crystal & symmetry & functional & density of states within about 0.2 eV of the Fermi energy [states/eV per atom] & ⟨v$_F$⟩ [10⁵ m/s] & Hill-averaged shear modulus G$_H$ [GPa] & aggregate Young's modulus Y (VRH) [GPa] & elastic stiffness constant C$_{11}$ [GPa] & elastic stiffness constant C$_{12}$ [GPa] \\
\hline
CdY & Pm$\bar{3}$m & r2SCAN & 0.846 & 4.265 & 32.23 & 82.45 & 85.76 & 50.49 \\